DFT results

r2SCAN+rVV10 predicts that RuCp2 adsorbed on bare Rh(111) (molecularly adsorbed at 1.01 per nm²) (remark: partly dissociated, with a bond stretched by over 18%; at best metastable, as a reacted form is lower in r2SCAN+rVV10) has a closest bonding distance of adsorbate Ru to surface Rh of 2.46 angstrom, a closest bonding distance of adsorbate C to surface Rh of 2.11 angstrom, a closest bonding distance of adsorbate H to surface Rh of 1.92 angstrom, a largest change in Ru-C bond length on adsorption of 1.639 angstrom, a largest adsorption-induced change in C-C bond length of 0.060 angstrom and a largest change in C-H bond length on adsorption of 0.055 angstrom.